Simulation summary

| compound | space group | case | functional | magnetic moment [μB per atom] |
|---|---|---|---|---|
| Mg2 Mn2 S3 Te1 | R3m, No. 160 | in the unit cell of Mg2Hg2S3Te | HSE06 | 1.25 |